- L12 Ir3Ti [Pm-3m, No. 221]: TM N(E) within ~0.4 eV of E_F 0.706 states/eV per atom
- hexagonal diamond silicon, Pt_Si, 1-in-48 replacement: DFT (r2SCAN) lattice parameter along the a axis 3.808 Å, c lattice constant 6.400 Å, ⟨d_NN⟩ (dopant site, 4-fold coordination) 2.332 Å, volume change per atom -0.333 %
- ZnPtRhSc (1 1 0) surface [F-43m, No. 216], 4.4-Å-thick slab: DFT (PBEsol) workfunction 4.07 eV
- MoW2Ta (1 1 0) surface [Fm-3m, No. 225], 6.7-Å-thick slab: AM05 (remark: doubtful: it includes the strain energy of another functional's geometry) surface energy γ 3.60 J m⁻²
- Cu6Co (0001) surface [R-3m, No. 166], 14.4-Å-thick slab: MEAM (force field) surface energy γ 1.18 J m⁻²
- LaGeI [P-3m1], sheet, 2 layers: SCAN+rVV10 (remark: doubtful) workfunction 4.20 eV
- AlGaBa [P-6m2, No. 187]: hybrid DFT (HSE06) (remark: doubtful: it includes the strain energy of another functional's geometry) formation energy per atom -0.40 eV per atom
- CuNiCoTi (1 1 0) surface [P4mm, No. 99], 6.3-Å-thick slab: DFT (PBEsol) theoretical E_g 0.00 eV
- AlGa6AsSb6 [R3m, No. 160]: DFT (r2SCAN) N(E) within ~0.4 eV of E_F 0.041 states/eV per atom
- RbICl [P-1], K substituting for Rb, 1 in 10: DFT (r2SCAN) (remark: doubtful: it includes the strain energy of another functional's geometry) energy of substitution 0.06 eV
- Zn2HgBeTe4 [I-4, No. 82], In_Zn (site 2 of 2), 1-in-10 replacement: PET-OMat-S (machine-learned potential) energy of substitution 0.60 eV
- HfYP2 (11-20) surface [R-3m, No. 166], 5.7-Å-thick slab: DFT (r2SCAN) N(E) within ~0.2 eV of E_F 0.357 states/eV per atom
- AlIrTcTa (1 1 0) surface [F-43m, No. 216], 6.5-Å-thick slab: DFT (r2SCAN) average nearest-neighbor distance 2.612 Å, film thickness measured between the outermost atomic centers 4.607 Å, separation of the closest pair of atoms 2.580 Å
- Au2MgCa, (10-10)-oriented film, thickness ≈ 9 Å, indices referred to the ordered cell, Pd substituted for the outermost Au: DFT (PBEsol) average nearest-neighbor distance 2.732 Å, out-of-plane distance between the outermost atoms 7.831 Å, nearest-neighbour separation between a substitutional atom and the host film 2.514 Å
- Zn2HgS3 (0 1 0) surface [Fdd2, No. 43], 17.6-Å-thick slab: DFT (PBEsol) surface energy γ 0.37 J m⁻²
- K2Cd3SnP4 [P1], neutral Cd-on-K antisite (6-fold site), 30-atom cell, from the pure elements: DFT (PBEsol) formation enthalpy 2.04 eV